Computed values

When ordered Hf-for-Ru substitution (1 per 16 Ru sites) in Ru [P6<sub>3</sub>/mmc, hexagonal] (modeled as electrically neutral Ru<sub>15</sub>Hf in a P-6m2 cell) is calculated with r2SCAN, the average lattice parameter a referred to the host unit cell is 2.723 angstrom and the average lattice constant ⟨c⟩ in terms of the host cell is 4.320 angstrom.
When ordered S-for-Cu substitution (1 per 16 Cu sites) in Cu [Fm-3m, cubic] (Cu<sub>15</sub>S cell with Im-3m symmetry, no net charge) is calculated with RPBE, the average lattice parameter a referred to the host unit cell is 3.696 angstrom.
We ran RPBE on ordered Ta-for-Mo substitution (1 per 16 Mo sites) in Mo [Im-3m, cubic] (Mo<sub>15</sub>Ta (Pm-3m), neutral cell) and found that its average lattice parameter a referred to the host unit cell is 3.185 angstrom.